DFT results

According to DFT-LDA, BaSr2MgO (P4/mmm) (remark: doubtful: the cell and its end members may not have kept one structure) has an E_mix (ref. Ba3MgO and Sr3MgO, both Pm-3m) of -0.007 meV/atom.